| Compound | Functional | Remark | Result |
|---|---|---|---|
| gaseous Cr(PF3)3 | PBE0-D3(BJ) | a ground state's spin is unsure | dipole moment 1.69 D; HOMO energy -5.49 eV; computed HOMO-LUMO gap 2.57 eV; zero-point energy 79.9 kJ/mol; standard entropy at 298 K 565 J/(mol K); harmonic wavenumber of the strongest infrared band 838 cm-1 |
| CH3CHNCH3(ads) on Al3Sc(111) with Al/Sc termination | rev-vdW-DF2 | - | shortest bond from adsorbate C to surface Al 2.17 Å; shortest bond from adsorbate C to surface Sc 2.43 Å; shortest bond from adsorbate N to surface Al 1.95 Å; shortest bond from adsorbate N to surface Sc 2.20 Å; C-C bond length within the adsorbate 1.53 Å; C-N bond length within the adsorbate 1.47 Å |